First-principles data

[DFT (LDA)] SnZnTe2 in P4/mmm: energy of formation = 0.15 eV per atom
[DFT-r2SCAN] HfTiAg in I4mm: density of states within about 0.2 eV of the Fermi level = 0.417 states/eV per atom, mean Fermi velocity = 4.482 10⁵ m/s
[PBE0@PBE] Ba3SrNb2O9 in P-3m1: calculated smallest direct gap = 5.662 eV
[DFT-r2SCAN] Li3OCl in Pm-3m, under biaxial strain of +2.25% in the (111) plane: volume = 12.1 Å³ per atom